Calculated properties

Formula, Symmetry, Case, Theory, Remark, Defect density required to reduce the lattice thermal conductivity by 10% at 300 K [cm^-3], Defect density required to reduce the lattice thermal conductivity by 50% at 300 K [cm^-3]
zinc-blende InAs, F-43m, "Br on As's site, charge +2, no free-carrier scattering", PBEsol (partly with r²SCAN force constants) + T-matrix and Boltzmann transport, the same calculation in r2SCAN missed its lab check on dopants that give free carriers; the defect's scattering is probably a little low; the host's gap nearly or wholly closes in this functional, 9.2e+18, 1.5e+20
zinc-blende ZnSe, F-43m, "interstitial H, charge +1, no free-carrier scattering", HSE06 (partly with r²SCAN force constants) + T-matrix and Boltzmann transport, "the same calculation in r2SCAN missed its lab check on dopants that give free carriers; the defect's scattering is probably a little low; rough, as an atom is too loosely held to be harmonic", 8.8e+18, 1.4e+20